First-principles data

r2SCAN+rVV10 run on GaAs(110) slab, initially bare, with Cl surface coverage of 11.8 atoms per square nanometre, cell area 1.35 nm² (remark: a rebuilt layer, which a real surface needn't reach) finished: average Bader charge, before surface modification, on surface As atoms that receive 1 added Cl = -0.63 e, mean net atomic charge (Bader) after modification, surface As with 1 added Cl neighbours = 0.62 e
r2SCAN+rVV10 run on surface formed by adsorbing HCl on bare rutile GeO2(110) at an areal density of 0.9 nm⁻², cell area 1.07 nm² (remark: sensitive to the slab's thickness) finished: average Bader charge, before surface modification, on surface O atoms that receive 1 added H = -1.23 e, mean net atomic charge (Bader) after modification, surface O with 1 added H neighbours = -1.25 e, avg. O-Ge back bond length, surface before modification, intact bonds, surface O with 1 added H = 1.787 angstrom, mean O–Ge back-bond length after modification, intact back bonds of surface O bonded to 1 added H = 1.927 angstrom
r2SCAN+rVV10 run on HCl-covered 4H-SiC(11-20) (7.5 HCl per nm², starting from the bare surface), cell area 1.07 nm² finished: average Bader charge, before surface modification, on surface Si atoms that receive 1 added Cl = 2.75 e, mean net atomic charge (Bader) after modification, surface Si with 1 added Cl neighbours = 2.94 e, avg. Si-C back bond length, surface before modification, intact bonds, surface Si with 1 added Cl = 1.792 angstrom, mean Si–C back-bond length after modification, intact back bonds of surface Si bonded to 1 added Cl = 1.856 angstrom
r2SCAN+rVV10 run on clean Ru(10-10) surface after uptake of 4.4 F atoms/nm², cell area 0.92 nm² (remark: its electronic state is in doubt; r2SCAN+rVV10's magnetism here may be an artefact) finished: average Bader charge, before surface modification, on surface Ru atoms that receive 1 added F = -0.04 e, mean net atomic charge (Bader) after modification, surface Ru with 1 added F neighbours = 0.23 e, average initial length of the Ru–Ru back bonds left unbroken by the modification, for surface Ru atoms that bond to 1 added F = 2.627 angstrom, dbb(Ru–Ru), mean over intact back bonds, after modification, surface Ru bonded to 1 added F = 2.647 angstrom
r2SCAN+rVV10 run on F adsorbed on clean Si(111)-2×2 (adatom and rest-atom structure), 15.6 atoms/nm², cell area 1.53 nm² (remark: a rebuilt layer, which a real surface needn't reach) finished: average Bader charge before modification on lifted surface Si bonded to 3 added F = 0.28 e, bond length d_avg before modification (unbroken backbonds to Si neighbors, lifted surface Si coordinated to 3 added F) = 2.403 angstrom, bond length d_avg after modification (unbroken backbonds to Si neighbors, lifted surface Si coordinated to 3 added F) = 2.309 angstrom
r2SCAN+rVV10 run on OH/NH-terminated β-Si3N4(0001) (6.0/6.0 per nm²) after swapping 6.0 OH per nm² for Br, cell area 1.50 nm² (remark: the starting surface has a lower form) finished: average Bader charge, before surface modification, on surface Si atoms that receive 1 added Br = 3.25 e, mean net atomic charge (Bader) after modification, surface Si with 1 added Br neighbours = 3.13 e, avg. Si-N back bond length, surface before modification, intact bonds, surface Si with 1 added Br = 1.724 angstrom, mean Si–N back-bond length after modification, intact back bonds of surface Si bonded to 1 added Br = 1.709 angstrom
r2SCAN+rVV10 run on HBr-covered tetragonal SrTiO3(001), TiO2-terminated, at 2.5 HBr per nm², starting from the bare surface, cell area 1.21 nm² (remark: a rebuilt layer, which a real surface needn't reach) finished: average Bader charge, before surface modification, on surface Ti atoms that receive 1 added Br = 2.29 e, mean net atomic charge (Bader) after modification, surface Ti with 1 added Br neighbours = 2.24 e, avg. Ti-O back bond length, surface before modification, intact bonds, surface Ti with 1 added Br = 1.927 angstrom, mean Ti–O back-bond length after modification, intact back bonds of surface Ti bonded to 1 added Br = 1.949 angstrom
r2SCAN+rVV10 run on initially bare (100) surface of ZrN after N→O exchange of 4.8 per nm², cell area 0.84 nm² finished: average Bader charge, before surface modification, on surface Zr atoms that receive 2 added O = 1.99 e, mean net atomic charge (Bader) after modification, surface Zr with 2 added O neighbours = 1.82 e, avg. Zr-N back bond length, surface before modification, intact bonds, surface Zr with 2 added O = 2.251 angstrom, mean Zr–N back-bond length after modification, intact back bonds of surface Zr bonded to 2 added O = 2.208 angstrom
r2SCAN+rVV10 run on GaN(10-10), with one NH2 on each top Ga and one H on each top N, after adsorbing 8.1 HCl per nm², 0.99 nm² cell finished: average Bader charge, before surface modification, on surface Ga atoms that receive 1 added Cl = 1.69 e, mean net atomic charge (Bader) after modification, surface Ga with 1 added Cl neighbours = 1.67 e, avg. Ga-N back bond length, surface before modification, intact bonds, surface Ga with 1 added Cl = 1.954 angstrom, mean Ga–N back-bond length after modification, intact back bonds of surface Ga bonded to 1 added Cl = 1.932 angstrom
r2SCAN+rVV10 run on initially clean anatase TiO2(001) after adsorption of 1.6 HBr/nm², cell area 1.28 nm² (remark: a rebuilt layer, which a real surface needn't reach; the starting surface has a lower form) finished: average Bader charge, before surface modification, on surface Ti atoms that receive 1 added Br = 2.29 e, mean net atomic charge (Bader) after modification, surface Ti with 1 added Br neighbours = 2.23 e, avg. Ti-O back bond length, surface before modification, intact bonds, surface Ti with 1 added Br = 1.966 angstrom, mean Ti–O back-bond length after modification, intact back bonds of surface Ti bonded to 1 added Br = 1.875 angstrom